Computed values

According to GGA-PBE, monoclinic Rb$_2$Mn$_5$Te$_6$ in #8 has a ΔE$_f$ of -0.4 eV atom⁻¹.
At the r²SCAN level, orthorhombic Li$_6$Cu$_2$Zn$_3$O$_8$ in #25 shows a ΔE$_f$ of -1.6 eV atom⁻¹.
At the r²SCAN level, hexagonal Y$_7$Pt$_3$ in #186 shows a ΔE$_f$ of -0.9 eV atom⁻¹.
According to r²SCAN+U, monoclinic K$_2$FeVO$_5$ in #5 has a ΔE$_f$ of -2.1 eV atom⁻¹.